compound	symmetry	case	method	remark	result
SiMe4 adsorbed on bare Co(0001)	-	adsorbed as the whole molecule, 1.19 per square nanometre	r2SCAN+rVV10	-	net atoms-in-molecules (Bader) charge on the adsorbate -0.04 e; Φ(with adsorbate) − Φ(without adsorbate) -0.51 eV; absolute net spin population of the adsorbate from Hirshfeld analysis 0.03 μ_B
gas-phase reaction Al(CH3CH(CH2)CH3)Br2 → Al(CH3)Br2 + CH3CHCH2	-	-	rev-vdW-DF2//PBE0-D3(BJ)	the same calculation in ωB97M-V missed its lab check on main-group barriers	enthalpy barrier at 298 K for one step 134.1 kJ mol⁻¹
F ingress at the Si-terminated (111) face of CoSi2	-	weakest-bound F_ads of 2 per cell (4.0 atoms nm⁻²), starting in the first 2.58 Å below the surface and ending 2.58–5.16 Å below it, both at minimum-energy sites, coadsorbates staying on the surface	BEEF-vdW + harmonic transition-state theory on rescaled rev-vdW-DF2 geometries and vibrations	not checked against measurements; the thin clean slab is slightly more stable with its upper planes slid; metastable, as a structure with a displaced host atom lies lower; a whole plane shifted sideways, so it may depend on the slab's size; a lower minimum on the outer side makes the barrier from there higher; the saddle leads to a state with a displaced host atom	log₁₀ rate constant (s⁻¹) at 200 °C 6.4; log₁₀ rate constant (s⁻¹) at 300 °C 7.5; log₁₀ rate constant (s⁻¹) at 400 °C 8.3
Al in place of Zr paired with a vacancy of O at the 180° domain wall on (100) in polar orthorhombic (Pca21) ZrO2	-	with the tetragonal pattern reversed and the polar layers in register, charge +1, defect at (0, 0, 0) and (0.25, -0.25, 0.25) of the non-polar parent's cell, 3-fold O site, one defect per 51 Å² of wall	r2SCAN+rVV10	not checked against measurements; the defect changes its form as the wall passes; a layer can be half reversed, so the wall's places are only nominal; uncorrected for its images' field, which can attract the wall	defect–domain-wall binding energy (positive = attractive) 0.987 eV
TiCl4 on clean Mo(110)	-	adsorbed as the whole molecule, 0.89 per square nanometre	r2SCAN+rVV10	partly dissociated, with a bond stretched by over 18%; at best metastable, as a reacted form is lower in r2SCAN+rVV10	shortest Cl-Mo bond length between adsorbate and surface 2.53 Å; shortest Ti-Mo bond length between adsorbate and surface 2.56 Å; largest Δr(Ti–Cl) upon adsorption 0.430 Å
a free-standing (001) film of 6 cation layers cut from polar orthorhombic (Pca21) HfO2	-	polar axis c, with 1 HF taken up on each face per 26 Å² cell, faces named by its polarization as cut	r2SCAN+rVV10	not checked against measurements; the film left that phase as it relaxed, and what it became depends on the search; sensitive to the arrangement of H; the k-mesh can miss a band edge	ionisation energy of the positively polarised face 7.30 eV; ionisation energy I of the surface with negative bound charge 6.21 eV; depth of the conduction band minimum below the vacuum level of the positive polar face 3.05 eV; electron affinity (EA) on the face with negative polarisation charge 1.96 eV; calculated bandgap (counting any surface states) 4.25 eV
(1,5-cyclooctadiene)(ethylcyclopentadienyl)iridium adsorbed on hydroxylated α-Al2O3(0001), with 15.3 bridging OH per nm²	-	adsorbed as the whole molecule, 0.73 per square nanometre	RPBE-D3//r2SCAN+rVV10	not checked against measurements	ΔE_ads (negative means binding) -1.00 eV
the reaction RuO(C6H6)* → RuO* + C6H6* on Ru(10-15)	-	-	harmonic transition-state theory on RPBE//rev-vdW-DF2	-	log₁₀(k_−1/s⁻¹), reverse step, per site with θ = 1 for each reacting adsorbate, T = 300 °C 6.7
the gas-phase dissociative electron attachment e⁻ + Hf(NEtMe)4 → Hf(NEtMe)3⁻ + NEtMe	-	-	ωB97M-V//ωB97X-D3(BJ)	not checked against measurements	thermochemical onset at 0 K 4.10 eV
reduced-density amorphous InGaZnO4 (ρ = 5.24 g cm⁻³)	-	O atom (neighbours Ga at 1.85 Å (which has 4 O), Ga at 1.86 Å (4 O), In at 2.14 Å (5 O)), no defects, quench #7	r2SCAN ΔSCF	not checked against measurements; a learned potential made the glass	O 1s chemical shift in binding energy, referenced to the average of all O sites in the defect-free film 0.25 eV
H interstitial in 3:1:1 (In:Ga:Zn) amorphous In-Ga-Zn oxide	-	sample-averaged	HSE06 (relaxed in HSE06)	a learned potential made the glass; not checked against measurements; the RPA puts such levels lower in energy	(+1/-1) CTL below the CBM (minimum-energy site for each charge, hydridic H only at -1) -1.11 eV
aqueous Si-Ge scission with HF as the etching species (SiH(GeH3)F-GeH3 cluster for SiGe)	-	explicit solvation by 3 further H2O, 1 mol dm⁻³ etchant, by an associative mechanism	ωB97M-V/SMD//B3LYP-D4	this method missed its lab check	electronic energy change from the isolated reactants to the product complex -116.9 kJ mol⁻¹
N2O adsorbed on bare NiAl(110)	-	coverage 1.08 per nm², intact	vdW-DF2	the same calculation in r2SCAN+rVV10 missed its lab check; at best metastable, as a reacted form is lower in r2SCAN+rVV10	ΔE_ads (negative means binding) -0.97 eV
clean W(110)	-	surface W atom (bonded to 10 W, and to O and C of the adsorbate; level with the adsorbate-free surface's top heavy atom; one of 3 alike) beside the adsorbed product of the step Mo(CO)6 → Mo(CO)5* + CO*, surface coverage 0.88 nm⁻²	r2SCAN+rVV10	the product may have lower forms	d_min(W–W) 2.68 Å; upper end of the W–W bond-length range 3.40 Å; r(W_surf–O_ads) 2.11 Å; r(W_surf–C_ads) 2.19 Å
clean monoclinic ZrO2(-111) slab	-	surface Zr atom (bonded to 7 O; 1.4 Å below the adsorbate-free surface's top heavy atom) beside reacted ClF3 (split into ClF (on O and Zr) and 2 × F (on Zr)), surface coverage 0.75 nm⁻²	PBEsol ΔSCF on r2SCAN+rVV10 geometries	its lab check passed, but had no case like this; its calibration, in a metal, may not carry over; other products may be lower; less sure for a transition metal in a compound	Zr 3d5/2 XPS binding energy referred to the vacuum level of the surface before adsorption and calibrated to a single measured peak 186.45 eV
atomic O adsorbed on α-cristobalite SiO2(101) with 4.9 Si-H per nm²	-	coverage 0.61 per nm², reacted: OH (with H from the surface, on Si)	rev-vdW-DF2//r2SCAN+rVV10	not checked against measurements; other products may be lower	reaction energy for chemisorption from the gas, with reaction at the surface (negative = exothermic) -6.51 eV
P42/mnm SnO2 with [Mo_Sn] = 1.1×10²¹ cm⁻³ (4.17% of Sn sites)	-	neutral dopants arranged periodically, fixed undoped r2SCAN cell, without spin-orbit interaction	r2SCAN	not checked against measurements; dopant states pin the Fermi level, so the carrier count is an estimate	percentage contribution of molybdenum to the conduction band minimum (CBM) 1.0 %; spin splitting at the bottom of the conduction band (E_minority − E_majority) 0.012 eV
TiN	Fm-3m	migration of the Co interstitial	RPBE on r2SCAN geometries	not checked against measurements	Em (3D) 1.01 eV; formation energy of the highest transition state for Co migration, referenced to bulk Co 6.78 eV
adsorbed SiHF on Ni–Si-terminated NiSi(010) (lattice constants ordered b < a < c)	-	-	rev-vdW-DF2	-	shortest silicon-silicon bond from adsorbate to surface 2.29 Å; minimum adsorbate–surface Si–Ni distance 2.52 Å; minimum adsorbate–surface H–Ni distance 1.69 Å; fluorine–silicon bond length in the adsorbate 1.61 Å; silicon–hydrogen bond length in the adsorbate 1.60 Å
amorphous phase of In-Ga-Zn-O with 1:3:2 cation stoichiometry	-	Zn atom (bonded to 5 O; 2.71 Å from the defect) at interstitial H (charge -1; as H on metal; nearest metals Zn at 1.6 Å, Ga at 2.2 Å, Zn at 2.7 Å, Ga at 2.9 Å and In at 3.0 Å)	LAK on r2SCAN geometries	such values missed their lab check; a learned potential made the glass; usually not the lowest form at this charge	⁶⁷Zn quadrupolar coupling constant C_Q 22.6 MHz
dissociation of adsorbed CH2CHCHC into CHCHCHC* and H* on Al-terminated Al3Ti(110)	-	-	harmonic transition-state theory on r2SCAN+rVV10//rev-vdW-DF2	the same calculation in rev-vdW-DF2 missed its lab check on barriers	log10 k_fwd (s⁻¹) at 200 °C -0.3; log10 k_fwd (s⁻¹) at 300 °C 2.1; log10 k_fwd (s⁻¹) at 400 °C 3.8; log₁₀(k_−1/s⁻¹), reverse step, per site with θ = 1 for each reacting adsorbate, T = 300 °C 1.8
Si(111), with one H on each top Si atom	-	etch step (*Si)SiHF2 + H2O(g) → *SiH + SiHF2(OH)(g) (H2O breaking the last Si-Si back bond), 1.15 nm² cell	HSE06-D3(BJ)//r2SCAN+rVV10	its k-points omit Γ, so the gap may be too wide	lowest unoccupied energy level of the slab relative to vacuum after the reaction step and removal of any gaseous product -3.43 eV
amorphous phase of In-Ga-Zn-O with 2:1:3 cation stoichiometry	-	O atom (bonded to 2 In, 1 Ga and 1 Zn; 2.73 Å from the defect) at interstitial H (charge +1; as a hydroxyl; nearest metals Zn at 2.3 Å, Zn at 2.4 Å, Ga at 2.5 Å, In at 2.9 Å and In at 2.9 Å)	HSE06 on r2SCAN geometries	such values missed their lab check; a learned potential made the glass	NQCC C_Q for ¹⁷O 3.54 MHz
gaseous SnH3(CF3)	-	name: trihydrido(trifluoromethyl)tin	ωB97M-V without VV10//ωB97X-D3(BJ)	not checked against measurements	static isotropic electronic polarizability α_iso 8.41 Å^3